At the VASP (PBEsol) level, bcc Ta shows a mean surface energy of 2.66 J/m², a spread of the work function of 435 meV and a mean surface stress of 2.25 N/m.
According to VASP (PBEsol), the TaMo (B2) structure at a richness in molybdenum of 0.4 has a mean surface energy of 3.05 J/m², a spread of the work function of 396 meV and a mean surface stress of 3.08 N/m.
At the DFT code (PBE, five facets) level, the TaC (B1) structure at a richness in carbon of 1 shows a mean surface energy of 1.59 J/m² and a mean surface stress of 4.43 N/m.